Simulation summary

| Compound | Symmetry | Functional | Density of states within about 0.4 eV of the Fermi level [states/eV per atom] |
|---|---|---|---|
| AuRh4Ti3 | R-3m | PBEsol | 0.777 |